Computed values

Within DFT (PBEsol), SrAsP2 (Cm) is found to have a density of states within about 0.4 eV of the Fermi energy of 0.101 states/eV per atom and an enthalpy of mixing ΔH_mix from the C2/m end members SrP3 and SrAs3 of 18.82 meV/atom.
Within DFT (PBEsol), SrNiSi2 (P21/m) is found to have a density of states within about 0.4 eV of the Fermi energy of 0.451 states/eV per atom.
Germanium replacing indium (next to 3 S and 3 Se) in In4Se3S2 (C2/m) (1 in 12) was studied in r2SCAN+SOC, where its density of states within about 0.4 eV of the Fermi energy equals 0.217 states/eV per atom.
Within SCAN, BaMoSbO6 (P312) is found to have a density of states within about 0.4 eV of the Fermi energy of 0.249 states/eV per atom.
A neutral zirconium vacancy in ZrNi6Al (P4/mmm) (32-atom cell) was studied in DFT (r2SCAN), where its density of states within about 0.4 eV of the Fermi energy equals 0.641 states/eV per atom, its DOS spin polarization near E_F equals -52.91 %, its net μ_spin per cell equals 5.532 μB and its largest local spin magnetic moment μ_spin equals 0.379 μB.
Ca3Ni2Zn2Sb4 (P-3m1) was studied in DFT (r2SCAN), where its density of states within about 0.4 eV of the Fermi energy equals 0.525 states/eV per atom.
Within DFT (PBEsol), V7Ir (Im-3m) is found to have a density of states within about 0.4 eV of the Fermi energy of 1.156 states/eV per atom.
Within HSEsol, a neutral Hf-on-V antisite in HfZrV4 (F-43m) (24-atom cell) is found to have a density of states within about 0.4 eV of the Fermi energy of 1.380 states/eV per atom.
Within hybrid DFT (HSE06), a neutral indium-on-antimony antisite (site 4 of 4) in In5AlAs2Sb4 (Pmm2) (24-atom cell) is found to have a density of states within about 0.4 eV of the Fermi energy of 0.335 states/eV per atom.
Zirconium replacing scandium (16-fold site) in Sc3Pt7Si4 (P-1) (1 in 6) was studied in r2SCAN+rVV10+SOC, where its density of states within about 0.4 eV of the Fermi energy equals 0.470 states/eV per atom.
Hafnium replacing vanadium (site 1 of 3) in V5Mo (P-3m1) (1 in 30) was studied in HSEsol, where its density of states within about 0.4 eV of the Fermi energy equals 0.892 states/eV per atom.
Within DFT (r2SCAN), a neutral platinum vacancy in Pt2Cu3 (C2/m) (30-atom cell) is found to have a density of states within about 0.4 eV of the Fermi energy of 0.549 states/eV per atom.
Within r2SCAN+D3(BJ), a neutral W vacancy in WNbS4 (P-6m2) (24-atom cell) is found to have a density of states within about 0.4 eV of the Fermi energy of 0.611 states/eV per atom.
Zr2Mo3Si4 (P21/c) was studied in hybrid DFT (HSE06), where its density of states within about 0.4 eV of the Fermi energy equals 0.461 states/eV per atom.
Within TM, a neutral aluminum vacancy (11-fold site) in TiPtAl5 (P4/mmm) (28-atom cell) is found to have a density of states within about 0.4 eV of the Fermi energy of 0.451 states/eV per atom.
Within r2SCAN+SOC, a neutral molybdenum vacancy in Ti5Mo (P-1) (36-atom cell) is found to have a density of states within about 0.4 eV of the Fermi energy of 1.243 states/eV per atom.
Ta3V2S8 (C2/m) was studied in DFT (PBEsol), where its density of states within about 0.4 eV of the Fermi energy equals 0.640 states/eV per atom, its DOS spin polarization near E_F equals 11.97 % and its largest local spin magnetic moment μ_spin equals 0.515 μB.
Mn2Ni3Ge (R-3m) was studied in hybrid DFT (HSE06), where its density of states within about 0.4 eV of the Fermi energy equals 0.310 states/eV per atom, its DOS spin polarization near E_F equals -27.08 % and its largest local spin magnetic moment μ_spin equals 4.331 μB.
Within v2-sregTM, Fe2RuNi2Cu (C2) is found to have a density of states within about 0.4 eV of the Fermi energy of 1.029 states/eV per atom, a DOS spin polarization near E_F of -4.39 % and a largest local spin magnetic moment μ_spin of 2.526 μB.
Ba5Sr5Mg2 (C2/m) was studied in r2SCAN+rVV10+SOC, where its density of states within about 0.4 eV of the Fermi energy equals 1.331 states/eV per atom.
Ca substituting for La (site 2 of 2) in La6IrCoPt2 (R3) (1 in 24) was studied in r2SCAN+SOC, where its density of states within about 0.4 eV of the Fermi energy equals 0.741 states/eV per atom.
Within DFT (PBEsol), Y8CuTe4Se3 (R-3m) is found to have a density of states within about 0.4 eV of the Fermi energy of 0.488 states/eV per atom.
Within DFT (r2SCAN), Mg6Ir (Cmcm) is found to have a density of states within about 0.4 eV of the Fermi energy of 0.422 states/eV per atom.
Within hybrid DFT (HSE06), a neutral Al vacancy (next to 9 Al and 5 Co) in Co2Al3 (I4/mmm) (25-atom cell) is found to have a density of states within about 0.4 eV of the Fermi energy of 0.318 states/eV per atom, a DOS spin polarization near E_F of -11.45 %, a net μ_spin per cell of 6.459 μB and a largest local spin magnetic moment μ_spin of 1.059 μB.
Within hybrid DFT (HSE06), a neutral Ba vacancy (14-fold site) in Ba4SrGaAl5 (P-6m2) (33-atom cell) is found to have a density of states within about 0.4 eV of the Fermi energy of 0.612 states/eV per atom.
HfNi4Au (F-43m) was studied in HISS, where its density of states within about 0.4 eV of the Fermi energy equals 0.407 states/eV per atom.
Within DFT (LDA), MgSc3N (P1) is found to have a density of states within about 0.4 eV of the Fermi energy of 0.991 states/eV per atom.
BaNbNiAs2 (I-4m2) was studied in optPBE-vdW, where its density of states within about 0.4 eV of the Fermi energy equals 0.720 states/eV per atom.
Y4Sn3 (I-43d) was studied in DFT (r2SCAN), where its density of states within about 0.4 eV of the Fermi energy equals 0.478 states/eV per atom.
Within HISS, Ca4AuBi3 (P4/mmm) is found to have a density of states within about 0.4 eV of the Fermi energy of 0.189 states/eV per atom.
Zr substituting for In in Nb3In (Pm-3n) (1 in 8) was studied in optB88-vdW, where its density of states within about 0.4 eV of the Fermi energy equals 1.202 states/eV per atom.
Zr6Al2P (P-62m) was studied in N12, where its density of states within about 0.4 eV of the Fermi energy equals 0.991 states/eV per atom.